Computed values

r²SCAN with semicore states predicts that an O atom (bonded to 1 In and 3 Ga at 1.84 to 2.33 Å) in amorphous InGaZnO4 (cooled at 3 K/ps) (defect-free, quenched sample 8) (remark: such values missed their lab check; a learned potential made the glass) has a nuclear quadrupole coupling constant C_Q of ¹⁷O of 3.52 MHz. HSE06 on r²SCAN geometries predicts that an O atom (bonded to 2 In and 2 Zn at 1.97 to 2.18 Å) in amorphous mixed oxide of indium, gallium and zinc in the atomic proportions 2:1:2 (undefected host, quenched structure no. 4) (remark: such values missed their lab check; a learned potential made the glass) has a nuclear quadrupole coupling constant C_Q of ¹⁷O of -1.87 MHz. r2SCAN gives an O atom (bonded to 2 In and 1 Zn; to 1 In and 2 Zn without the defect; 2.85 Å from the defect) at interstitial H (charge -1; as a hydroxyl; nearest metals Zn at 2.4 Å, In at 2.6 Å, Zn at 2.6 Å, In at 2.7 Å and Zn at 2.9 Å) in amorphous In-Ga-Zn oxide (In:Ga:Zn = 5:1:3) (remark: such values missed their lab check; a learned potential made the glass; it may ionize in a larger cell; metals trap two of the electrons, and in HSE06 such forms are almost never as stable as charge +1; includes a lasting rearrangement of the glass) a nuclear quadrupole coupling constant C_Q of ¹⁷O of -3.92 MHz and an asymmetry ηQ of the quadrupole coupling tensor of 0.65. HSE06 on r²SCAN geometries predicts that an O atom (bonded to 3 In; to 4 In without the defect; 3.60 Å from the defect) at interstitial H (charge -1; as a hydroxyl; nearest metals In at 2.7 Å, In at 2.7 Å, In at 2.9 Å, In at 3.1 Å and Zn at 3.1 Å) in amorphous In-Zn-O with In:Zn = 1:1 (remark: such values missed their lab check; a learned potential made the glass; it may ionize in a larger cell; metals trap two of the electrons, and in HSE06 such forms are almost never as stable as charge +1; includes a lasting rearrangement of the glass; the sign means little, as η is near 1) has a nuclear quadrupole coupling constant C_Q of ¹⁷O of -4.96 MHz.